{"formula": "gaseous Cu(allyl)", "case": "name: (allyl)copper", "xc": "ωB97M-V//ωB97X-D3(BJ)", "proportion of Cu 4s character in the extra electron's orbital at the rearranged anion geometry [%]": 60, "proportion of C 2p character in the extra electron's orbital at the rearranged anion geometry [%]": 16, "proportion of Cu 3d character in the extra electron's orbital at the rearranged anion geometry [%]": 4, "residual weight of the rearranged anion's excess-electron orbital after projection onto the occupied free-atom shells [%]": 16, "root-mean-square radius of the orbital occupied by the excess electron in the rearranged anion [Å]": 2.7}